Si(100)-(2×1), with one Cl on each dimer atom, surface Si atom (bonded to 3 Si, and to C of the adsorbate; 1.9 Å below the adsorbate-free surface's top heavy atom) beside reacted AlMe2Cl (split into CH3AlCl2 (with Cl from the slab, with no bond to the surface) and CH3 (on Si)), coverage 0.85 per nm² by r2SCAN+rVV10 (remark: other products may be lower) → shortest Si-Si bond distance 2.36 Å, longest Si–Si bond 2.41 Å, length of the Si-C bond to the adsorbed species 1.89 Å
amorphous Al2O3 with 7.2 OH per 100 Å² of surface, Mo(CO)6 adsorbed on a full inhibitor layer of aniline (bound by aniline + OH* → C6H6N* + H2O; 4.5 per nm²), 1.11 nm² cell by ωB97M-V//r2SCAN+rVV10 (remark: not checked against measurements; one patch of a glass that a learned potential made; the slab has a lower form) → molecular adsorption energy (negative if bound) -0.40 eV
clean (111) facet of Cu2O, ordered monolayer of the sulfonic acid C8H18O3S (R-SO3H → RSO3* + H*, R = octyl, H* on a surface anion), 4.84 molecules per nm², 3 per cell by r2SCAN+rVV10 on rev-vdW-DF2 geometries (remark: this kind of calculation missed its lab check; such changes were mostly too negative; a non-stoichiometric surface may be more stable; not every molecule is bonded to the surface; protons moved, so the layer isn't quite the equation's product; includes a rearrangement of the surface) → work function change upon coating (vacuum level shift, no band bending) -0.64 eV
gallium(III) phosphide (space group F-43m), shear displacement of 1/6[11-2] across the (111) slip plane, in the glide set, with 10×10²⁰ free holes per cm³ by r2SCAN (remark: not checked against measurements) → unstable stacking-fault energy, relaxed only along the normal 1175 mJ/m², u_max/u_slip on the γ-line, with relaxation only perpendicular to the slip plane 0.5, peak restoring shear stress from the GSFE curve, normal-only relaxation 17.27 GPa, generalised stacking fault energy at complete slip, with relaxation restricted to the normal direction 44.1 mJ/m²
HfF4(100), reaction Hf* + 4 F* + 4 SiBr4(g) → Hf vacancy + HfBr4(g) + 4 SiFBr3(g) at a top Hf atom (originally bonded to 6 F), 1.52 nm² cell by HSE06-D3(BJ)//r2SCAN+rVV10 (remark: r2SCAN+rVV10 missed its lab check on which materials etch) → net reaction energy per atom removed 2.02 eV
elementary step SiH2I2* → SiH2I* + I* on the Si-terminated (011) surface of IrSi (axes b < a < c) by RPBE//rev-vdW-DF2 (remark: not checked against measurements) → reaction energy with each species adsorbed separately -1.88 eV
nitrogen–tantalum neutral-atom pair in isolation, lowest electronic state found, head-on collision, by centre-of-mass energy by scalar-relativistic ωB97M-V (remark: not checked against measurements; lacks spin-orbit coupling, which matters here) → distance of closest approach at 1 eV 1.308 Å, distance of closest approach at 3 eV 1.274 Å, distance of closest approach at 10 eV 1.187 Å, distance of closest approach at 30 eV 1.047 Å, distance of closest approach at 100 eV 0.849 Å
NMe3 adsorbed on bare Cu(111), coverage 1.14 per nm², intact by vdW-DF2 (remark: the same calculation in r2SCAN+rVV10 missed its lab check) → E_slab+ads − E_slab − E_ads,free -0.62 eV
electron-induced dipolar dissociation of gaseous SeO(OH)2 into SeO(OH)⁺ and OH⁻ by ωB97M-V//ωB97X-D3(BJ) (remark: not checked against measurements) → thermodynamic threshold energy at 0 K 10.18 eV
gas-phase dissociative ionization e⁻ + LaHEt2 → LaHEt + C2H5⁺ + 2 e⁻ by B2GP-PLYP-D3(BJ)//ωB97X-D3(BJ) (remark: not checked against measurements) → thermodynamic threshold energy at 0 K 10.75 eV
clean (0001) surface of ruthenium, reaction [CH3S]* + HfCp(NMe2)3 → NMe2* + [CH3S]Hf(C5H5)(NMe2)2 (HfCp(NMe2)3 = (cyclopentadienyl)tris(dimethylamido)hafnium) at a full inhibitor layer of methanethiol (bound by MeSH → CH3S* + ½ H2; 6.3 per nm²), less one molecule per cell,, 1.57 nm² cell by r2SCAN+rVV10 (remark: an unconfirmed saddle) → Bader partial charge on the reacting Ru atom in the transition-state structure 0.24 e, Bader partial charge on the reacting S atom in the transition-state structure -0.43 e, Bader partial charge on the reacting Hf atom in the transition-state structure 2.32 e, Bader partial charge on the reacting N atom in the transition-state structure -1.10 e
amorphous InGaZnO4, O atom (bonded to 1 In and 3 Zn at 1.98 to 2.21 Å), defect-free, quenched sample 5 by LAK on r2SCAN geometries (remark: such values missed their lab check; a learned potential made the glass) → ¹⁷O quadrupolar coupling constant C_Q 3.80 MHz
monoclinic hafnium dioxide (space group P21/c), defect pair of a carbon substitutional on oxygen and a tungsten substitutional on hafnium, charge -1, at a 4-fold site of O, C1 symmetry, atom: the defect's C, with 1 W, 3 Hf and 4 O as neighbours by r2SCAN → largest eigenvalue of the on-site force-constant matrix (all other atoms held fixed) 39.0 eV/Å², on-site force constant along the intermediate principal axis (all other atoms fixed) 13.9 eV/Å², self-force constant along the softest principal axis with the rest of the lattice frozen 12.0 eV/Å²
gallium–lutetium neutral-atom pair in isolation, lowest electronic state found, positive if the Lu end is positive by scalar-relativistic r2SCAN → μ(R = 0.35 Å) -0.24 D, μ(R = 0.4 Å) 2.88 D, μ(R = 0.45 Å) 2.25 D, μ(R = 0.5 Å) 1.59 D, μ(R = 0.6 Å) 2.85 D, μ(R = 0.7 Å) 4.47 D
iron–indium neutral-atom pair in isolation, lowest electronic state found, spin-unrestricted by scalar-relativistic r2SCAN (remark: spin-contaminated, so the true ground state's may differ) → difference between the numbers of majority- and minority-spin electrons at 1.6 Å 3, difference between the numbers of majority- and minority-spin electrons at 1.8 Å 3, difference between the numbers of majority- and minority-spin electrons at 2.2 Å 3, difference between the numbers of majority- and minority-spin electrons at 2.4 Å 3
B at the Σ13 (510)[001] symmetric tilt grain boundary in bcc Mo, interstitial, 3.95 solute atoms per nm² by LAK + Landauer transport (remark: the same calculation in r2SCAN missed its lab check on pure metals' clean boundaries; may not be converged) → added area-specific resistance vs. the undoped boundary 0.092 fΩ m², areal resistance 0.717 fΩ m², electron reflection coefficient R (mean) 46.1 %, area-normalized Landauer conductance 0.6435 ×10¹⁵ S/m²